DFT results

Within TASK on r2SCAN geometries, oxygen-doped AlP (F-43m) with a dopant concentration of 3.8×10²⁰ atoms/cm³ (1.56% of the phosphorus replaced) (periodic dopant array, charge state q = 0, cell fixed to the undoped r2SCAN lattice, local symmetry 3m, no SOC) (remark: not checked against measurements) is found to have an O contribution to the conduction band minimum of 0.9 % and an energy of the minority-spin conduction band edge relative to the majority-spin edge of -0.040 eV.
O_P-doped InAlP2 (P-4m2) at 1.56% site fraction, 3.4×10²⁰ O/cm³ (ordered alloy phase, periodic dopants in the neutral charge state, undoped r2SCAN lattice vectors, spin-orbit effects omitted) was studied in TASK on r2SCAN geometries (remark: not checked against measurements), where its O contribution to the conduction band minimum equals 0.2 % and its energy of the minority-spin conduction band edge relative to the majority-spin edge equals 0.012 eV.